DFT results

MgPd2Sn (P4/mmm) by r2SCAN, for the best-conducting or the mean polarisation (remark: above a zero of ε1 at 2.40 eV that is too damped to count) -> energy ħω_pl of the lowest plasma resonance (highest-conductivity or mean polarisation) 11.32 eV
Ti2CdC (P63/mmc) by r2SCAN, for the best-conducting or the mean polarisation (remark: above a zero of ε1 at 1.41 eV that is too damped to count) -> energy ħω_pl of the lowest plasma resonance (highest-conductivity or mean polarisation) 12.45 eV
Pd3In7 (Im-3m) by r2SCAN, for the best-conducting or the mean polarisation (remark: above a zero of ε1 at 0.92 eV that is too damped to count) -> energy ħω_pl of the lowest plasma resonance (highest-conductivity or mean polarisation) 11.89 eV
CrB-type VB (Cmcm) by r2SCAN, for the best-conducting or the mean polarisation -> energy ħω_pl of the lowest plasma resonance (highest-conductivity or mean polarisation) 12.04 eV
YZr3S6 (C2/m) by r2SCAN, for the best-conducting or the mean polarisation -> energy ħω_pl of the lowest plasma resonance (highest-conductivity or mean polarisation) 1.80 eV
YNiAl2 (Cmcm) by r2SCAN, for the best-conducting or the mean polarisation -> energy ħω_pl of the lowest plasma resonance (highest-conductivity or mean polarisation) 14.77 eV
SrSi2 (P6/mmm), wavelength: 800, thickness: 10 by PBE, for the best-conducting or the mean polarisation -> energy ħω_pl of the lowest plasma resonance (highest-conductivity or mean polarisation) 12.97 eV
K3Cd16 (P4/nnc), wavelength: 800, thickness: 10 by r2SCAN, for the best-conducting or the mean polarisation (remark: above a zero of ε1 at 1.02 eV that is too damped to count) -> energy ħω_pl of the lowest plasma resonance (highest-conductivity or mean polarisation) 7.91 eV
LiMgHg (I4mm) by r2SCAN, for the best-conducting or the mean polarisation -> energy ħω_pl of the lowest plasma resonance (highest-conductivity or mean polarisation) 9.31 eV
Ca3Au4P4 (P-3m1) by r2SCAN+rVV10, for the best-conducting or the mean polarisation -> energy ħω_pl of the lowest plasma resonance (highest-conductivity or mean polarisation) 1.59 eV
MgAgAl (Pnma) by r2SCAN, for the best-conducting or the mean polarisation -> energy ħω_pl of the lowest plasma resonance (highest-conductivity or mean polarisation) 10.77 eV
KCdTl (Imma) by r2SCAN, for the best-conducting or the mean polarisation -> energy ħω_pl of the lowest plasma resonance (highest-conductivity or mean polarisation) 8.50 eV
Na6Li2Hg (P4/nmm) by r2SCAN, for the best-conducting or the mean polarisation -> energy ħω_pl of the lowest plasma resonance (highest-conductivity or mean polarisation) 6.78 eV
Sc3In2Se4 (P-3m1) by r2SCAN+rVV10, for the best-conducting or the mean polarisation -> energy ħω_pl of the lowest plasma resonance (highest-conductivity or mean polarisation) 17.17 eV
Sc2PbC MAX phase by r2SCAN, for the best-conducting or the mean polarisation (remark: above a zero of ε1 at 1.04 eV that is too damped to count) -> energy ħω_pl of the lowest plasma resonance (highest-conductivity or mean polarisation) 13.16 eV
ThTe (Pm-3m) by r2SCAN, for the best-conducting or the mean polarisation -> energy ħω_pl of the lowest plasma resonance (highest-conductivity or mean polarisation) 15.67 eV
Sc2Hf2N2S3 (R-3m), wavelength: 633, thickness: 10 by r2SCAN, for the best-conducting or the mean polarisation (remark: above a zero of ε1 at 1.66 eV that is too damped to count) -> energy ħω_pl of the lowest plasma resonance (highest-conductivity or mean polarisation) 20.13 eV
Ba2MgGe2 (P4/mbm) by r2SCAN, for the best-conducting or the mean polarisation (remark: above a zero of ε1 at 0.63 eV that is too damped to count) -> energy ħω_pl of the lowest plasma resonance (highest-conductivity or mean polarisation) 9.49 eV
BaPd2Te2 (I4/mmm), wavelength: 633, thickness: 10 by PBE, for the best-conducting or the mean polarisation -> energy ħω_pl of the lowest plasma resonance (highest-conductivity or mean polarisation) 1.58 eV
Y2TiAl3 (R-3m), wavelength: 555, thickness: 10 by PBEsol, for the best-conducting or the mean polarisation (remark: above a zero of ε1 at 0.27 eV that is too damped to count) -> energy ħω_pl of the lowest plasma resonance (highest-conductivity or mean polarisation) 14.01 eV
Pt3CuAl8 (I4/mmm) by r2SCAN, for the best-conducting or the mean polarisation -> energy ħω_pl of the lowest plasma resonance (highest-conductivity or mean polarisation) 2.87 eV
ThCu2Si2 (I4/mmm) by r2SCAN, for the best-conducting or the mean polarisation (remark: above a zero of ε1 at 0.95 eV that is too damped to count) -> energy ħω_pl of the lowest plasma resonance (highest-conductivity or mean polarisation) 15.92 eV
NaCu2Se2 (P42/m), wavelength: 633, thickness: 10 by r2SCAN, for the best-conducting or the mean polarisation -> energy ħω_pl of the lowest plasma resonance (highest-conductivity or mean polarisation) 15.46 eV
NaMo6Se8 (R-3), wavelength: 555, thickness: 200 by PBEsol, for the best-conducting or the mean polarisation (remark: above a zero of ε1 at 0.23 eV that is too damped to count) -> energy ħω_pl of the lowest plasma resonance (highest-conductivity or mean polarisation) 21.57 eV
SrCu (P63/mmc) by r2SCAN, for the best-conducting or the mean polarisation -> energy ħω_pl of the lowest plasma resonance (highest-conductivity or mean polarisation) 5.69 eV
ZrTi3C2F4 (Pm) by r2SCAN+rVV10, for the best-conducting or the mean polarisation -> energy ħω_pl of the lowest plasma resonance (highest-conductivity or mean polarisation) 11.21 eV
TlTe2 (I4/mmm) by r2SCAN+rVV10, for the best-conducting or the mean polarisation -> energy ħω_pl of the lowest plasma resonance (highest-conductivity or mean polarisation) 2.90 eV
Y2Zn17 (R-3m) by r2SCAN, for the best-conducting or the mean polarisation (remark: above a zero of ε1 at 1.45 eV that is too damped to count) -> energy ħω_pl of the lowest plasma resonance (highest-conductivity or mean polarisation) 12.74 eV
Lu3C4I2 (C2/m) by r2SCAN+rVV10, for the best-conducting or the mean polarisation -> energy ħω_pl of the lowest plasma resonance (highest-conductivity or mean polarisation) 2.65 eV
Li2InGa (F-43m) by r2SCAN, for the best-conducting or the mean polarisation -> energy ħω_pl of the lowest plasma resonance (highest-conductivity or mean polarisation) 12.41 eV
NaHfSe2 (P-3m1), wavelength: 633, thickness: 10 by r2SCAN, for the best-conducting or the mean polarisation -> energy ħω_pl of the lowest plasma resonance (highest-conductivity or mean polarisation) 1.75 eV, interband onset energy (interband ε₂ = 1, best-conducting or average polarisation) 0.59 eV
Cu5Zn4Ga (P4/nmm) by r2SCAN, for the best-conducting or the mean polarisation -> energy ħω_pl of the lowest plasma resonance (highest-conductivity or mean polarisation) 14.07 eV